Within HSE06, the (110) surface plane of Ca$_2$AlTiSi$_2$O$_9$F (space group P1, triclinic) (top layer 2 O, then 2 O and Ca$_2$AlTiSi$_2$OF, from the bulk band edges) is found to have a conduction band minimum below the vacuum level of 3.1 eV.

The (010) surface plane of ZnSiAsP (space group Cc, monoclinic) (top layer ZnAs, then SiP, from the bulk band edges) was studied in HSE06, where its conduction band minimum below the vacuum level equals 3.8 eV.

The (10-1) surface of CuBS2 (space group P21) (ending in Cu over S, from the bulk band edges) was studied in HSE06, where its conduction band minimum below the vacuum level equals 4.1 eV.

The (100) surface plane of KVO$_2$(SO$_4$)·3H$_2$O (space group P2$_1$, monoclinic) (top layer O, then H, 2 O and S, from the bulk band edges) was studied in HSE06, where its conduction band minimum below the vacuum level equals 4.1 eV.

Within HSE06, the (110) surface plane of Ge$_7$Si$_{25}$ (space group P1, triclinic) (top layer Ge$_4$Si$_4$, then Ge$_2$Si$_6$, from the bulk band edges) is found to have a conduction band minimum below the vacuum level of 4.0 eV.

Within HSE06, the (02$\bar{2}$1) surface plane of Sr$_4$HfO$_6$ (space group R$\bar{3}$c, rhombohedral) (top layer O (out of Sr$_2$O$_2$), then O and Sr, from the bulk band edges) is found to have a conduction band minimum below the vacuum level of -0.3 eV.

The (20$\bar{1}$) surface plane of VF$_4$ (space group P2$_1$/c, monoclinic) (top layer F, then F, F, V and F, from the bulk band edges) was studied in HSE06, where its conduction band minimum below the vacuum level equals 6.4 eV.

The (110) surface of K2PdP2 (space group Cmcm) (ending in K over P, from the bulk band edges) was studied in r²SCAN+rVV10, where its conduction band minimum below the vacuum level equals 0.7 eV.

The (10$\bar{1}$2) surface plane of CaCu$_2$S$_2$ (space group P$\bar{3}$m1, trigonal) (top layer S, then Cu, from the bulk band edges) was studied in r2SCAN, where its conduction band minimum below the vacuum level equals 2.7 eV.

Within r2SCAN, the (011) surface plane of LiTaO$_3$ (space group Pnma, orthorhombic) (top layer O, then a half layer of Li and TaO, from the bulk band edges) is found to have a conduction band minimum below the vacuum level of 4.7 eV.

The (10-11) surface of alpha-Fe2O3 (space group R-3c) (ending in O over Fe, from the bulk band edges) was studied in HSE06, where its conduction band minimum below the vacuum level equals 4.2 eV. In the lab, Fe2O3 (α, R-3c) shows an electron affinity of 4.5 eV.

Within r2SCAN, the (111) surface plane of ScRhZn$_4$ (space group F$\bar{4}$3m, cubic) (top layer Sc, then Zn, from the bulk band edges) is found to have a conduction band minimum below the vacuum level of 2.9 eV.

Within HSE06, the (201) surface of Sb2Se3 (space group C2/m) (ending in Se over Se, Sb, Sb and Se, from the bulk band edges) is found to have a conduction band minimum below the vacuum level of 4.7 eV. When Sb2Se3 (Pnma) is measured, the electron affinity is 4.15 eV.

The (110) surface of GaRuSbO6 (space group P42nm) (ending in O (out of 3 O) over 2 O (out of 3 O) and Ga2Ru2Sb2O6, from the bulk band edges) was studied in r2SCAN, where its conduction band minimum below the vacuum level equals 5.7 eV.

The (110) surface plane of MgZnSi$_2$P$_4$ (space group I$\bar{4}$, tetragonal) (top layer P, then ZnSi, from the bulk band edges) was studied in r2SCAN, where its conduction band minimum below the vacuum level equals 4.3 eV.

Within r2SCAN, the (30$\bar{2}$) surface plane of TaNbO$_5$ (space group P2$_1$/c, monoclinic) (top layer a half layer of O, then a half layer of O and NbO, from the bulk band edges) is found to have a conduction band minimum below the vacuum level of 5.2 eV.

The (111) surface of Y2TiVO6 (space group P21/c) (ending in 3 O over O, from the bulk band edges) was studied in HSE06, where its conduction band minimum below the vacuum level equals 2.7 eV.

The (11-23) surface of YSc3(BO3)4 (space group R32) (ending in O over 3 O, from the bulk band edges) was studied in HSE06, where its conduction band minimum below the vacuum level equals 1.4 eV.

Within r2SCAN, the (100) surface plane of La$_2$Zn$_2$SbAsO$_2$ (space group P4mm, tetragonal) (top layer LaZnAsO, then LaZnSbO, from the bulk band edges) is found to have a conduction band minimum below the vacuum level of 2.8 eV.

The (100) surface of GaNbO4 (space group C2/m) (ending in O over Nb, from the bulk band edges) was studied in r2SCAN, where its conduction band minimum below the vacuum level equals 6.1 eV.

The (10-10) facet of trigonal TbAl3Cl12 (space group P3112, no. 151) (2 Cl termination above 2 Al, 4 Cl, 2 Cl, Tb (out of TbCl2) and 4 Cl, from the bulk band edges) was studied in r²SCAN+rVV10 (remark: 4f levels left out), where its conduction band minimum below the vacuum level equals 4.2 eV.

Within HSE06, the (101) surface plane of BaCrF$_4$ (space group I4/mcm, tetragonal) (top layer F, then Ba, from the bulk band edges) is found to have a conduction band minimum below the vacuum level of 0.1 eV.

The (100) surface of ThSe2 (space group Pnma) (ending in Se over Se, from the bulk band edges) was studied in HSE06, where its conduction band minimum below the vacuum level equals 5.3 eV.

The (01$\bar{1}$2) surface plane of delafossite CuScO$_2$ (space group R$\bar{3}$m, rhombohedral) (top layer O, then CuSc, from the bulk band edges) was studied in HSE06, where its conduction band minimum below the vacuum level equals 1.9 eV.

The (11-20) surface of C12H24INaO6 (space group R-3) (ending in half a plane of H6C2 over C, from the bulk band edges) was studied in HSE06, where its conduction band minimum below the vacuum level equals -1.0 eV.

Within HSE06, the (110) surface plane of AgNb$_2$PS$_{10}$ (space group C2/c, monoclinic) (top layer S, then AgS$_3$, P, Ag and S, from the bulk band edges) is found to have a conduction band minimum below the vacuum level of 3.7 eV.

Within HSE06, the (01$\bar{1}$2) surface plane of CaZn$_3$(CO$_3$)$_4$ (space group R32, rhombohedral) (top layer O, then O, ZnC, O and O, from the bulk band edges) is found to have a conduction band minimum below the vacuum level of 1.8 eV.

The (01-1) surface of Gd5Y11O24 (space group P1) (ending in YO2 over O, from the bulk band edges) was studied in HSE06, where its conduction band minimum below the vacuum level equals 0.4 eV.

Within HSE06, the (10$\bar{1}$1) surface plane of Ba$_3$V$_2$O$_8$ (space group R$\bar{3}$m, rhombohedral) (top layer a half layer of Ba, then Ba and O, from the bulk band edges) is found to have a conduction band minimum below the vacuum level of 0.2 eV.

The (101) surface plane of Rb$_3$Mn$_2$Cl$_7$ (space group I4/mmm, tetragonal) (top layer a half layer of Rb, then Cl, Rb and Cl, from the bulk band edges) was studied in r²SCAN+U+rVV10, where its conduction band minimum below the vacuum level equals 1.3 eV.

The (001) surface of Sb8Se3S9 (space group P-1) (ending in Se over S, 2 Sb, 2 S and Se, from the bulk band edges) was studied in HSE06, where its conduction band minimum below the vacuum level equals 4.0 eV.

Within r2SCAN, the (11-20) surface of KNaTeO3·3H2O (space group P31c) (ending in H (out of OH) over O2H (out of O3H), H and O, from the bulk band edges) is found to have a conduction band minimum below the vacuum level of 0.9 eV.